With r²SCAN, we obtain for NbCa2O3N in Cmc21, orthorhombic a high-frequency edge of the phonon DOS of 973 cm⁻¹, an ωLO,max at Γ of 973 cm⁻¹, a centroid of the phonon DOS of 348 cm⁻¹, a first-moment Debye temperature of 667 K, a largest gap in the vibrational density of states (VDOS) of 31 cm⁻¹ and a zero-point energy (ZPE) of 64.6 meV atom⁻¹.
With r2SCAN+rVV10, we obtain for Ba5SrTe6 in C2/m a high-frequency edge of the phonon DOS of 145 cm⁻¹, an ωLO,max at Γ of 145 cm⁻¹, a centroid of the phonon DOS of 84 cm⁻¹, a first-moment Debye temperature of 161 K, a largest gap in the vibrational density of states (VDOS) of 0 cm⁻¹ and a zero-point energy (ZPE) of 15.6 meV atom⁻¹.
With r²SCAN, we obtain for thomsenolite (NaCaAlF6·H2O) a high-frequency edge of the phonon DOS of 3674 cm⁻¹, an ωLO,max at Γ of 3674 cm⁻¹, a centroid of the phonon DOS of 546 cm⁻¹, a first-moment Debye temperature of 1047 K, a largest gap in the vibrational density of states (VDOS) of 1843 cm⁻¹ and a zero-point energy (ZPE) of 101.5 meV atom⁻¹.
With r2SCAN+rVV10, we obtain for SiSe2 in P21/c a high-frequency edge of the phonon DOS of 499 cm⁻¹, an ωLO,max at Γ of 495 cm⁻¹, a centroid of the phonon DOS of 219 cm⁻¹, a first-moment Debye temperature of 420 K, a largest gap in the vibrational density of states (VDOS) of 106 cm⁻¹ and a zero-point energy (ZPE) of 40.7 meV atom⁻¹.
With r2SCAN+rVV10, we obtain for sodium lead actinium selenide (NaPb2AcSe4) in I4/mmm, tetragonal a high-frequency edge of the phonon DOS of 187 cm⁻¹, an ωLO,max at Γ of 185 cm⁻¹, a centroid of the phonon DOS of 96 cm⁻¹, a first-moment Debye temperature of 185 K, a largest gap in the vibrational density of states (VDOS) of 0 cm⁻¹ and a zero-point energy (ZPE) of 17.9 meV atom⁻¹.
Calculations on SrOHI in Pnma, orthorhombic with r²SCAN yield a high-frequency edge of the phonon DOS of 3773 cm⁻¹, an ωLO,max at Γ of 3773 cm⁻¹, a centroid of the phonon DOS of 521 cm⁻¹, a first-moment Debye temperature of 1000 K, a largest gap in the vibrational density of states (VDOS) of 3153 cm⁻¹ and a zero-point energy (ZPE) of 96.9 meV atom⁻¹.
Calculations on zinc beryllium selenide (ZnBeSe2) in I-42d, tetragonal with r²SCAN yield a high-frequency edge of the phonon DOS of 519 cm⁻¹, an ωLO,max at Γ of 519 cm⁻¹, a centroid of the phonon DOS of 235 cm⁻¹, a first-moment Debye temperature of 451 K, a largest gap in the vibrational density of states (VDOS) of 192 cm⁻¹ and a zero-point energy (ZPE) of 43.8 meV atom⁻¹.
With r2SCAN+rVV10, we obtain for sodium silver antimonide (Na2AgSb) in Cmcm, orthorhombic a high-frequency edge of the phonon DOS of 218 cm⁻¹, an ωLO,max at Γ of 218 cm⁻¹, a centroid of the phonon DOS of 115 cm⁻¹, a first-moment Debye temperature of 220 K, a largest gap in the vibrational density of states (VDOS) of 0 cm⁻¹ and a zero-point energy (ZPE) of 21.3 meV atom⁻¹.
With r²SCAN, we obtain for tantalum cobalt phosphide (Ta4CoP) in P4/mcc, tetragonal a high-frequency edge of the phonon DOS of 367 cm⁻¹, a centroid of the phonon DOS of 182 cm⁻¹, a first-moment Debye temperature of 348 K, a largest gap in the vibrational density of states (VDOS) of 0 cm⁻¹, a zero-point energy (ZPE) of 33.8 meV atom⁻¹ and a specific heat capacity at constant volume cV (T = 298 K) of 0.171 J/g·K.
Calculations on barium yttrium gallium telluride (Ba2YGaTe5) in Cmc21, orthorhombic with r2SCAN+rVV10 yield a high-frequency edge of the phonon DOS of 234 cm⁻¹, a centroid of the phonon DOS of 101 cm⁻¹, a first-moment Debye temperature of 194 K, a largest gap in the vibrational density of states (VDOS) of 15 cm⁻¹, a zero-point energy (ZPE) of 18.8 meV atom⁻¹ and a specific heat capacity at constant volume cV (T = 298 K) of 0.205 J/g·K.
With r²SCAN, we obtain for LaP3O9 in Cc, monoclinic a high-frequency edge of the phonon DOS of 1311 cm⁻¹ and an ωLO,max at Γ of 1311 cm⁻¹.
With r²SCAN, we obtain for Sc2O5Se in P21/c, monoclinic a high-frequency edge of the phonon DOS of 910 cm⁻¹, an ωLO,max at Γ of 910 cm⁻¹, a centroid of the phonon DOS of 374 cm⁻¹, a first-moment Debye temperature of 718 K, a largest gap in the vibrational density of states (VDOS) of 53 cm⁻¹ and a zero-point energy (ZPE) of 69.6 meV atom⁻¹.
Calculations on Ni3Sn4 intermetallic in R-3m, rhombohedral with r²SCAN yield a high-frequency edge of the phonon DOS of 239 cm⁻¹, a centroid of the phonon DOS of 145 cm⁻¹, a first-moment Debye temperature of 278 K, a largest gap in the vibrational density of states (VDOS) of 16 cm⁻¹, a zero-point energy (ZPE) of 27.0 meV atom⁻¹ and a specific heat capacity at constant volume cV (T = 298 K) of 0.256 J/g·K.
Calculations on barium silver oxide (BaAg2O2) in I41/amd, tetragonal with r²SCAN yield a high-frequency edge of the phonon DOS of 570 cm⁻¹, an ωLO,max at Γ of 570 cm⁻¹, a centroid of the phonon DOS of 194 cm⁻¹, a first-moment Debye temperature of 373 K, a largest gap in the vibrational density of states (VDOS) of 139 cm⁻¹ and a zero-point energy (ZPE) of 36.2 meV atom⁻¹.
With r2SCAN+rVV10, we obtain for BaSrMnS3 in Pnma a high-frequency edge of the phonon DOS of 344 cm⁻¹, a centroid of the phonon DOS of 170 cm⁻¹, a first-moment Debye temperature of 326 K, a largest gap in the vibrational density of states (VDOS) of 27 cm⁻¹, a zero-point energy (ZPE) of 31.6 meV atom⁻¹ and a specific heat capacity at constant volume cV (T = 298 K) of 0.372 J/g·K.
With r2SCAN+rVV10, we obtain for InAsS3 in Pnma, orthorhombic a high-frequency edge of the phonon DOS of 366 cm⁻¹, an ωLO,max at Γ of 366 cm⁻¹, a centroid of the phonon DOS of 192 cm⁻¹, a first-moment Debye temperature of 369 K, a largest gap in the vibrational density of states (VDOS) of 0 cm⁻¹ and a zero-point energy (ZPE) of 35.7 meV atom⁻¹.